Computed values

Formula	Space group	Case	Method	Remark	Result
bare Co(0001)	-	I atom (bonded to C, and to 2 Co of the surface) of intact adsorbed EtI, coverage 1.19 per nm²	r2SCAN+rVV10	at best metastable, as a reacted form is lower	I–C bond length 2.25 Å; shortest I(adsorbate)–Co(surface) bond length 2.61 Å; d_max(I–Co) to the surface 2.62 Å; height h above the top non-H atom of the adsorbate-free slab 2.4 Å
substitutional W on an Ga site near the amorphous HfO2/amorphous InGaZnO4 interface	-	at a depth of 6.1 Å in amorphous InGaZnO4 from interface 1	HISS	one site in one model; shallow levels aren't counted; includes a wider rearrangement of the stack	Fermi-level-independent charge state in the band gap of amorphous InGaZnO4 3 e
a-In–Ga–Zn–O with cation ratio In:Ga:Zn = 1:3:2	-	H atom (neighbours In at 1.73 Å (which has 5 O), In at 2.03 Å (5 O), Ga at 2.16 Å (5 O); nearest O at 2.41 and 2.46 Å) at an O vacancy with one H 4.2 Å away (charge 0; as H on metal; the missing O was bonded to 2 In and 1 Ga; the metals nearest to the vacant site are Ga at 1.9 Å, Zn at 1.9 Å, Zn at 2.3 Å, In at 3.1 Å and Ga at 3.8 Å)	r²SCAN	a learned potential made the glass; this form is never the stable one in HSE06	s-channel spin population in the atom's projector augmented-wave sphere 0.002 electrons
sapphire (Al2O3)	-	Ni dopant on an Al site (Ni_Al), charge -2, spin 1/2, about C1 symmetry, nucleus: Ni with 4 O at 1.97 to 2.24 Å, part of the defect and with the most spin	PBEsol on HSE06 geometries	transition-metal guests' couplings missed their lab check; the orbital term is left out, and may be large	dipolar hyperfine parameter T for ⁶¹Ni (A∥ = A_iso + 2T) -70.6 MHz
a 6-layer stack of BN in Ab Ca Ab Ca Ab Bc stacking	-	sites lettered from the bottom, anions in capitals	HSE06 on r2SCAN+rVV10 geometries	not checked against measurements	theoretical bandgap 5.6 eV
a-In–Ga–Zn–O with cation ratio In:Ga:Zn = 1:3:6	-	Zn atom (bonded to 4 O at 1.89 to 2.06 Å), pristine, quenched model 6	HSE06 on r2SCAN geometries	such values missed their lab check; a learned potential made the glass	QCC C_Q for Zn-67 30.7 MHz
hydroxylated monoclinic-phase HfO2(-111) at 2.3 terminal plus 2.3 bridging OH per nm²	-	reaction O-H* + O-Si(SiCl3)Cl2* → (O)2Si(SiCl3)Cl* + HCl (later ligand exchange; following O-H* + Si2Cl6 → O-Si(SiCl3)Cl2* + HCl; the grafted Si is bonded to one OH of the surface; SiCl3 = trichlorosilyl), cell area 1.31 nm²	RPBE//r2SCAN+rVV10	r2SCAN+rVV10 missed its lab check on barriers; a surface group had already gained or lost an atom, unlike in the equation; the saddle covers only part of the step; the starting fragment isn't quite the equation's	activation energy 0.96 eV; overall kinetic barrier (largest E_later − E_earlier over all pairs of states, counting desorption) 0.96 eV
surface step MoO2I2* + Zn* → MoO2I* + ZnI* on an Mo(110) slab carrying 14.3 preadsorbed Zn atoms per nm²	-	supercell area of 1.12 nm²	harmonic transition-state theory on rev-vdW-DF2	this method missed its lab check on clean surfaces' barriers; an adsorbed state may be short-lived; it may split as it lands; no saddle, as the path falls straight to the products; may be too fast, as any rise to the separated fragments isn't counted	log₁₀(k1/s⁻¹), forward step, per site with θ = 1 for each adsorbed reactant, T = 200 °C 12.7; log₁₀(k1/s⁻¹), forward step, per site with θ = 1 for each adsorbed reactant, T = 300 °C 12.8; log₁₀(k1/s⁻¹), forward step, per site with θ = 1 for each adsorbed reactant, T = 400 °C 12.8
hexagonal B2 Hf1	No. 191	N bound to the B vacancy, N with 2 neighboring B, incl. vacancy formation, μ_N from NH3 with H2 released, μ_B from pure B	r²SCAN	not checked against measurements	energy of solution ΔE_sol (ZPE not included) 4.76 eV; heat of solution with zero-point correction 4.31 eV
the gas-phase abstraction Zn(C2H5)2 + CH3 → Zn(C2H4)(C2H5) + CH4	-	-	ωB97X-D3(BJ)	-	reaction entropy change ΔS at 298 K and a pressure of 1 bar -6.5 J/(mol K); ΔZPVE from reactants to products 2.3 kJ/mol
MoO(OH)3(H2O) + C6H8O7 = MoO(C6H5O7)(H2O)2 + 2 H2O (aqueous)	-	ligand, in any protonation state: citrate	r2SCAN-D4/SMD//B3LYP-D4 with no outer waters	not checked against measurements, and ωB97M-V/SMD's mean absolute error on binding constants is 9.3 log units	common logarithm of the reaction equilibrium constant at 25 °C 5.4
tetragonal Mg1 Se2 Zn1	No. 115	K interstitial defect (K_i), chemically ordered alloy	G0W0 from r2SCAN + r2SCAN+rVV10 relaxation energies	the carriers may be the host's own; a lower state may be missing; the host's gap may be too narrow; not converged with the cell's size; not checked against measurements	ε(+1/0) − Ev 3.06 eV
reaction RuO(cymene)* → Ru(cymene)* + O* on Ru(10-11)	-	cymene: p-cymene	optB88-vdW//rev-vdW-DF2	this method puts whole depositions too far uphill; an adsorbate's ring lies on the surface, and has nearly left its metal	ΔE of reaction with adsorbates at infinite separation -0.51 eV
free-standing ZrO2 slab (parent phase: polar orthorhombic Pca21, orientation: (011), cation layers: 8)	-	top and bottom surfaces each with 3 adsorbed HCl per 38 Å² cell, polar direction c	r2SCAN+rVV10	not checked against measurements; it may have no barrier to the lower form; only metastable	average M–H2O bond length for H2O attached to 1 metal center at the P+ surface 2.17 Å; avg. Bader partial charge of H2O (bound to 1 cation, positive polar surface) -0.01 e
zinc-blende GaP	No. 216	interstitial P (P_i), total spin moment of 0 μB in the +1 charge state and 1 μB in the 0 charge state, with a metastable structure in the 0 charge state	HSE	such values missed their lab check	photoluminescence linewidth at 0 K for recombination of a valence-band hole with the defect in charge state 0 0.21 eV
rock-salt MgO with 2 Be for Mg in 16 formula units	-	one quasi-random cell, (111) film at 0% biaxial strain, space group Cm, pseudocubic axes a ≤ b ≤ c	DFT-LDA	the same calculation in r2SCAN+rVV10 missed its lab check; r2SCAN+rVV10 missed a lab check of how strain shifts anatase's soft mode	fraction of the a-axis ionic permittivity due to the soft mode 0.14; Δε_soft/ε_ion along b 0.14; soft-mode dielectric strength normalised to the sum over all polar phonons (E ∥ c) 0.12
hexagonal La2O3	-	C dopant on an O site (C_O), net spin moment: 2 μB for charge 0, 1 μB for charge -1	r2SCAN + one-dimensional multiphonon theory with HSE06 coupling	such values missed their lab check badly, and real capture can be far faster	direct multiphonon electron capture cross-section at 300 K, charge state 0 1.6e-22 cm²
fluorinated bixbyite In2O3(111), F areal density 3.4 × 10¹⁴ cm⁻²	-	ligand transfer F* + GaCl3 → Cl* + GaFCl2, which hands Cl to a top In atom (originally bonded to 3 O and 3 F), 1.78 nm² supercell	ωB97M-V//r2SCAN+rVV10	not checked against measurements; the reagent may bind far more strongly at the surface's O	adsorption energy of the reactant in the initial state, negative when bound -2.16 eV
aqueous-phase reaction HF + Si(CH3)3(OSi(OH)3) → Si(OH)(CH3)3 + SiF(OH)3	-	1 M undissociated species in pure water, implicit solvent only	LC-ωPBE-D3(BJ)/SMD//B3LYP-D4	checked against only a few measurements; the continuum hydrates HF too weakly	reaction free energy at 25 °C -24.6 kJ/mol
clean Rh(111)	-	ordered monolayer of the carboxylic acid C12H25NO2 (R-COOH → RCOO* + ½ H2, R = 11-aminoundecyl), coverage 4.6 molecules nm⁻², 2 per surface cell	BEEF-vdW on rev-vdW-DF2 geometries	this kind of calculation missed its lab check; such changes were mostly too negative	overlayer-induced change in work function ΔW -2.07 eV
cubic As1 Ga1	No. 216	F interstitial at the Ga-core 90° Shockley partial dislocation, Burgers vector 1/6⟨112⟩, line along ⟨110⟩, glide plane (111), core structure: glide set, with the double-period reconstruction, one defect per 16.0 Å of line	r²SCAN	this method missed its lab check in Si; includes the potential of a charged line, which depends on the cell	binding energy to the dislocation (positive = attractive) for a mid-gap Fermi level, charge state +1 at the core and -1 in the bulk 1.60 eV
Si-Ce co-doped Pbcn HfO2 (6.25 cat.% Si, 6.25 cat.% Ce)	-	fully relaxed, single Hf28Si2Ce2O64 SQS	r2SCAN+rVV10	-	cell volume divided by the number of cation sites 35.47 Å³
wurtzite Zn0.67Mg0.33O with In on 4.17% of the cation sites and compensating vacancies on 2.08% of the cation sites	-	stress-free, one quasi-random Zn29Mg16In2O48 cell, uniform polarization reversal through the layered hexagonal structure	GGA-PBEsol	the same calculation in r2SCAN+rVV10 missed its lab check; real films switch at far lower fields	forward intrinsic coercive field (maximum-slope estimate from the switching path) 9.0 MV/cm; Ec,int from the path's maximum slope, backward direction 7.9 MV/cm
non-crystalline In-Zn oxide of metal composition In:Zn = 5:1	-	O atom (bonded to 4 In; 2.69 Å from the defect) at an O vacancy (charge +2; the missing O was bonded to 4 In; nearest metals In at 2.4 Å, In at 2.4 Å, In at 2.5 Å, In at 2.6 Å and Zn at 3.7 Å)	HSE06 on r2SCAN geometries	such values missed their lab check; a learned potential made the glass	C_Q(¹⁷O) -2.59 MHz
hexagonal C1 W1	No. 187	vanadium dopant on a W site	RPBE on r2SCAN geometries	not checked against measurements	dissolution energy of V with elemental bulk V and W as reference states 0.10 eV
Ru-doped Σ9 (114)[1-10] symmetric tilt grain boundary in bcc W	-	dopant on W site, 4.69 dopant atoms/nm²	r²SCAN	-	shortest Ru-W contact 2.51 Å; net atomic charge of the Ru solute from Bader analysis -0.99 e; solute-induced expansion normal to the boundary (relative to the clean boundary) -0.17 Å
cubic Al3 In1 P4	No. 215	Ce dopant on an In site (Ce_In), ordered alloy, chemical potentials referenced to the elemental phases	r2SCAN with HSE06 band edges	not checked against measurements	formation energy with the Fermi level at midgap -0.17 eV; ground-state defect charge for EF − EV = Eg/2 0.00 e
rutile TiO2	P42/mnm	Pd on Ti's site, charge -2, spin 1, about D2h symmetry, nucleus: Ti with 6 O at 1.86 to 2.01 Å, 2.93 Å from the atom with the most spin, mean of 2 alike	r2SCAN on HSE06 geometries	hardly checked against measurements for such a metal; much of the isotropic part may be the PAW potential's error; the orbital term is left out, and may be large; in a test radical the isotropic part was over 25% off the all-electron value	isotropic HFCC of titanium-47 0.72 MHz
H loss from Ti(CH3)Cl3* to form Ti(CH2)Cl3* and H* on the Si-terminated (111) facet of C54-type TiSi2 already bearing 5.9 I adatoms per nm²	-	supercell area of 1.36 nm²	r2SCAN+rVV10//rev-vdW-DF2	the same calculation in rev-vdW-DF2 missed its lab check on clean surfaces' barriers; an adsorbed state may be short-lived; the layer has a lower arrangement that the search missed; the surface itself rearranges	transition-state energy relative to the adsorbed reactant 1.92 eV
MgF2(110) facet	-	reaction Mg* + F* + CH3SH(g) → Mg(SCH3)* + HF(g) at a top Mg atom (originally bonded to 5 F), 1.58 nm² supercell	HSE06-D3(BJ)//r2SCAN+rVV10	not checked against measurements	ΔE_uptake of the ligand 1.11 eV
amorphous In-Ga-Zn oxide (In:Ga:Zn = 2:3:1)	-	O atom (bonded to 2 In and 1 Ga; 2.56 Å from the defect) at interstitial H (charge +1; as a hydroxyl; nearest metals In at 2.5 Å, In at 2.6 Å, In at 2.8 Å, In at 2.9 Å and Ga at 3.1 Å)	r²SCAN	not checked against measurements; a learned potential made the glass; without the cell's charged background, about 0.2 eV higher per unit of positive charge; with the core hole its sign may differ	O 1s binding energy shift in the initial-state approximation, relative to the O mean in the pristine film 0.11 eV; initial-state ΔBE(O 1s) vs. the same atom without the defect 0.12 eV
β-Si3N4(10-10) with 4.5 NH2 and 4.5 NH per nm², after replacing 3.0 NH2 per nm² by Br	-	1.32 nm² cell	HSE06//r2SCAN+rVV10	-	change in the vacuum level from the unmodified surface, with potentials aligned deep in the slab 1.15 eV